r2SCAN meta-GGA run on WRh6Sn (space group P4/mmm) finished: shear modulus = 132 GPa, Young's modulus = 337 GPa, Poisson ratio = 0.28, density = 13.1 g/cm³, hydrostatic bulk modulus = 255 GPa, universal anisotropy index = 0.24